Task: estimate the r2SCAN meta-GGA result for a sheet of chromium platinum selenide CrPt3Se8 (remark: not the ground state).
Answer: E_vac − EF 5.96 eV

Q: What does revPBE+D3(BJ) give for Mg4H2O5 (P-3m1)?
A: The me* is 0.40 mₑ.

Q: What does DFT (PBEsol) give for an arsenic dopant on a sulfur site in cadmium sulphide (Imm2) (under +0.75% of biaxial strain in the (110) plane, 12.5% As)?
A: The calculated widest gap in the density of states around EF is 0.452 eV and the calculated HOMO-LUMO energy gap ΔEHL is 0.000 eV.
In the lab, undoped CdS (P63mc) shows a band gap of 2.42 eV (bulk).

Task: estimate the DFT (PBEsol) result for CsRbY2Cd2N4 (P222).
Answer: mean interatomic distance between cesium and its 6 nearest neighbouring atoms 3.290 Å